Compound, Symmetry, System, Theory, Remark, Result
"near-interfacial V_O in an amorphous Al2O3/InGa3Zn2O8 bilayer, both layers amorphous", -, "mixed Ga/Zn coordination (3 Ga, 1 Zn), 2.8 Å inside a-InGa3Zn2O8 from interface 2", HSE06 hybrid DFT, one site in one model; one charge is only metastable; a lower structure may be missing; this method missed its lab check; includes rebonding, "optical (vertical) transition level ε_opt(+1→+2) with respect to the valence band maximum of amorphous InGa3Zn2O8 1.54 eV; E_relax after vertical transition (+1 → +2) 2.54 eV; 1D configuration coordinate offset ΔQ, charge states +2/+1 25.8 amu^½ Å"
the (101)[010] symmetric tilt grain boundary in C11b MoSi2, -, -, GGA-PBEsol, not checked against measurements; the cut leaves faces that lie above the crystal's plain ones, work of separation of the interface 5.23 J/m^2
wurtzite aluminum nitride, "P63mc, no. 186", point defect Ru_Al, r²SCAN with HSE06 band edges, less sure for a partly filled d or f shell; a charge may not be stable; an unsure finite-size correction; the host's gap may be too narrow, (2-/3-) level relative to the valence band maximum 5.53 eV; (2-/3-) level's depth below the conduction band minimum 0.07 eV
the reaction SiHI2* → SiHI* + I* on Si-terminated CoSi2(111), -, -, r²SCAN+rVV10//rev-vdW-DF2, the same calculation in rev-vdW-DF2 missed its lab check; the top lies below the separated reactants or products, Ea from the adsorbed reactant -0.10 eV